DFT results

| crystal | symmetry | system | theory | remark | specific surface energy [J/m^2] |
|---|---|---|---|---|---|
| orthorhombic PbSn2O6(131) surface | No. 60 | - | r2SCAN | - | 1.30 |
| orthorhombic K2NiO3(101) surface | No. 63 | spin polarization neglected | r2SCAN+U | - | 0.90 |
| tetragonal Ta2NbB2(310) surface | No. 127 | - | r2SCAN | - | 3.55 |
| monoclinic Mg3Nb2O8(010) surface | No. 12 | - | r2SCAN | may be polar | 2.27 |
| cubic WIrGa(211) surface | No. 216 | - | r2SCAN | - | 2.56 |
| trigonal MgAl3(10-11) surface | No. 156 | - | r2SCAN | - | 0.85 |
| BaSrAg2O4 | P4/mmm | (102) surface | r2SCAN | - | 0.82 |
| monoclinic Ga8Te7Se5(100) surface | No. 6 | - | r2SCAN+rVV10 | - | 0.54 |
| rhombohedral ScInO3(0001) surface | No. 161 | - | r2SCAN | - | 1.55 |
| pyrochlore Lu2Ti2O7(331) surface | - | - | r2SCAN | - | 1.29 |
| trigonal HfNb3C4(01-13) surface | No. 164 | - | r2SCAN | - | 2.41 |
| β-BiI(001) surface | - | - | r2SCAN+rVV10 | - | 0.13 |